DFT results

crystal & symmetry & functional & enthalpy of formation [eV per atom] \\
\hline
NaBi$_6$O$_4$(AsO$_4$)$_4$ & P$\bar{1}$ & DFT-r2SCAN & -1.4 \\